Calculated properties

tetragonal Fe₂Co₂Al(116) (I4/mmm, no. 139); r²SCAN; work function: 4.33 eV
orthorhombic Cu₂AuInBi₂ (Cmcm, no. 63); r2SCAN+rVV10; formation energy: 0.04 eV per atom
tetragonal Li₂HgSnTe₄ (I4̄2m, no. 121); HSE06+D3; calculated band gap: 1.34 eV
lautite (CuAsS); GGA-PBEsol; density: 5.00 g/cm³; energy above competing phases: 9 meV/atom; states at Fermi level: 0.06 per eV per atom; vs experiment: CuAsS (lautite, Pna21): density = 4.9 g/cm³
trigonal Al₂Ge₂O₇ (P3̄1m, no. 162); the study of doping limits (r2SCAN, against HSE06's band edges); p-type doping limit above the valence-band top: 2.13 eV; n-type doping limit below the conduction-band bottom: 1.53 eV
triclinic Ca₁₃Ir₂ (P1̄, no. 2); RPBE (remark: −1.67 eV and −1.48 eV on other faces); adsorption energy of N by RPBE: -1.33 eV
tetragonal germanium disulfide (I4̄2d, no. 122); DD-r2SCANH with spin-orbit coupling; calculated band gap: 4.02 eV; vs experiment: GeS2 (phase not stated): band gap = 3.4 eV
GdRu2B2 (Fddd); r²SCAN; shear modulus: 59 GPa; Young's modulus: 161 GPa
scheelite-type gadolinium vanadate(001); r²SCAN; semilocal electron affinity: 4.24 eV; semilocal ionisation energy: 7.50 eV
PdSe2 (C2/c); r²SCAN; shear modulus: 31 GPa; Young's modulus: 79 GPa
monoclinic Hf₂₄Mo₈C₃₂N (Cm, no. 8), NM calculation; r²SCAN; density: 11.70 g/cm³; cohesive energy: 7.63 eV/atom; states at Fermi level: 0.174 per eV per atom
orthorhombic LiHf₂N₃ (Cmcm, no. 63); HSE06; calculated least direct gap: 1.54 eV; calculated band gap with spin-orbit coupling: 1.52 eV
cubic TiCoRuGa (F4̄3m, no. 216); r²SCAN; formation energy: -0.60 eV per atom
Ag24P7NSe32 (Cm); r2SCANh; magnetic moment: 0.00 μB per atom
trigonal CaIr₂P₂ (P3₂21, no. 154), temperature: 300; Boltzmann equation in PET-OMAD, on a structure that the potential relaxed and DFT didn't; share of the lattice thermal conductivity that is tunnelling between modes at 300 K by the Boltzmann equation in a learned potential: 10.33 %; share of the heat-carrying phonons' scattering that is by four-phonon collisions at 300 K by the Boltzmann equation in a learned potential: 3.6 %; free path beyond which half of the heat is carried at 300 K by the Boltzmann equation in a learned potential: 14.4 nm; lattice thermal conductivity along a at 300 K by the Boltzmann equation in a learned potential: 1.09 W/(m K); lattice thermal conductivity along b at 300 K by the Boltzmann equation in a learned potential: 1.09 W/(m K); lattice thermal conductivity along c at 300 K by the Boltzmann equation in a learned potential: 2.57 W/(m K)
rhombohedral ordered Bi₂Te₂.₅S₀.₅ (R3̄m, no. 166); r2SCAN+rVV10; shear modulus: 19 GPa; Young's modulus: 46 GPa